Computed values

According to r2SCAN+rVV10, zinc blende Al0.75Sc0.25N co-doped with 2.08% Zn and 2.08% Hf on the cation sites (stress-free, one quasi-random Al34Sc12HfZnN48 cell) has an average effective coordination number of Hf of 4.0, a mean interatomic distance from Hf to its bonded neighbors of 2.039 Å, an average effective coordination number of N of 3.8 and a mean interatomic distance from N to its bonded neighbors of 1.939 Å.